formula  space group  system  method  binding energy with respect to EF [eV]  BE shift [eV]  core-level shift in the initial-state approximation [eV]  core-level shift due to final-state effects [eV]
laitakarite (Bi4Se3)  R-3m  Se(3d) photoemission peak, reference: 2H-NbSe2, in space group 194  DFT (r2SCAN)  53.99  0.89  0.93  -0.04